Calculated properties

binary-encounter-Bethe (BEB) theory on G0W0 levels//ωB97X-D3(BJ) run on gaseous YH(tBu)2, name: bis(tert-butyl)hydridoyttrium (remark: not checked against measurements) finished: maximum total electron ionization cross section σ_max = 30.6 Å², peak position of the electron-impact ionization cross section = 68 eV
r²SCAN with a full core hole run on amorphous In-Zn mixed oxide with a molar In-to-Zn ratio of 2:1, O atom (neighbours In at 2.10 Å (which has 5 O), In at 2.11 Å (3 O), In at 2.29 Å (6 O); 2.41 Å from the defect) at an O vacancy (charge 0; the missing O was bonded to 4 In; nearest metals In at 1.7 Å, In at 2.4 Å, In at 2.5 Å, In at 2.8 Å and Zn at 3.7 Å), smeared by 1 eV, energy axis anchored to the peak position measured for ZnO (remark: not checked against measurements; a learned potential made the glass; includes a lasting rearrangement of the glass) finished: O K-edge absorption intensity at the top of peak 1 of 4 (as a cross section) = 0.34 Mb, X-ray absorption cross-section σ at the 2nd of 4 O K-edge peaks = 0.81 Mb, O K-edge absorption cross section at the 3rd of 4 peaks = 0.79 Mb, photoabsorption cross-section σ at O K-edge peak 4 of 4 = 0.36 Mb
RPBE on r²SCAN geometries run on Mo3Al (space group Pm-3n), manganese replacing molybdenum finished: magnetic moment on the Mn atom = 1.74 Bohr magnetons
DD-RSH-CAM run on GaAlSb2 (space group P-4m2), Rh on Al's site, an ordered alloy finished: shortest Rh–Sb bond length, q = -2 = 2.57 Å, Δr(Rh) from the lattice site, q = -2 = 0.20 Å
HSE06 run on bixbyite In2O3, iridium replacing indium, charge +1, spin 1/2, on the In site with 6 O at a mean 2.18 Å, about Ci symmetry, nucleus: In with 6 O at 2.11 to 2.29 Å, 3.35 Å from the atom with the most spin, mean of 2 alike (remark: the sign means little, as η is near 1) finished: ¹¹⁵In nuclear quadrupole coupling constant = -152 MHz, asymmetry parameter of the electric-field-gradient (EFG) tensor = 1
LAK on r²SCAN geometries run on amorphous Ga-Zn mixed oxide with a molar Ga-to-Zn ratio of 2:1, Zn atom (bonded to 4 O; 3.82 Å from the defect) at an O vacancy holding one H (charge -1; as H on metal; the missing O was bonded to 3 Ga; nearest metals Ga at 1.6 Å, Ga at 1.7 Å, Ga at 2.2 Å, Zn at 3.3 Å and Ga at 3.5 Å) (remark: such values missed their lab check; a learned potential made the glass; metals trap two of the electrons) finished: ⁶⁷Zn C_Q = -8.9 MHz
RPBE on r²SCAN geometries run on Nb (space group Im-3m), potassium at a substitutional site (remark: not checked against measurements) finished: solution energy of K relative to bulk K = 5.50 eV
r²SCAN+rVV10 run on pristine (001) facet of m-HfO2, Si atom (in Cl4Si2; bonded to 2 Cl and Si, and to O of the surface; one of 2 alike) of reacted Si2Cl6 (split into Cl4Si2 (on O) and 2 × Cl (on Hf)), coverage = 0.95/nm2 (remark: the surface is metastable, as it has a lower form; other products may be lower) finished: minimum Si–Cl bond length = 2.03 Å, max. Si-Cl bond distance = 2.04 Å, Si–Si bond length = 2.34 Å, d(Si–O_surf) = 1.61 Å, Δz above the uppermost heavy atom of the adsorbate-free surface = 2.2 Å
r²SCAN molecular dynamics run on initially clean Mo(100) with 2.5 S atoms added per nm², recoil ejection of Mo from the surface, Mo kicked along the outward surface normal with 7.046 eV, bonded by 9 Mo-Mo and 1 Mo-S bonds, 0.98 Å beneath the topmost atom, 0.79 nm² supercell, T = 0 K, single trajectory finished: kinetic energy of Mo along the surface normal at t = 162.98 fs = 0.72 eV, kinetic energy of Mo along the surface normal at t = 209.69 fs = 0.51 eV, kinetic energy of Mo along the surface normal at t = 260.65 fs = 0.40 eV
rev-vdW-DF2 run on bare CoSi2(111), ending in a Si-Co-Si trilayer, ordered monolayer of the carboxylic acid C11H5F17O2 (R-COOH → RCOO* + ½ H2, R = 1H,1H,2H,2H-perfluorodecyl), 2.34 molecules per nm², 2 per cell finished: number of gauche torsions along the tails, Ng = 1 per cell, average number of molecule–surface bonds = 2 per molecule, average adsorbate–substrate bond length d(O–Si) = 1.80 Å, average adsorbate–substrate bond length d(O–Co) = 2.04 Å
optB88-vdW//rev-vdW-DF2 run on dissociation of adsorbed RhCl(PF3)2 to adsorbed RhCl(PF3) and PF3 on the Rh(211) surface with CH3 preadsorbed at a coverage of 7.9 nm⁻², slab cell with a surface area of 1.78 nm² (remark: the same calculation in rev-vdW-DF2 missed its lab check on clean surfaces' barriers; the layer rearranges into a higher form than its reference, and a lower one may exist; a pose with a barely broken bond is lower; an adsorbed state may be short-lived; the search may have missed a lower arrangement of the layer; only an estimate, as no saddle converged) finished: transition-state energy relative to the adsorbed reactant = 0.08 eV
optB86b-vdW run on SnSSe/SnS2 van der Waals bilayer sliding from AbC AbC to AbC BcA stacking, upper SnSSe layer with Se facing SnS2, S facing vacuum and Sn in between, bottom-up stacking notation, uppercase anions, strained into a commensurate 1×1 cell (remark: not checked against measurements; sensitive to the choice of valence shells) finished: interlayer binding energy per unit area in AbC AbC stacking = 20.46 meV/Å², Eb for sliding from AbC AbC stacking = 27.26 meV per unit cell, areal sliding energy barrier out of AbC AbC stacking = 2.288 meV/Å², energy barrier for sliding out of AbC BcA stacking = 8.36 meV per unit cell, maximum interlayer shear stress for sliding out of AbC AbC stacking = 454 MPa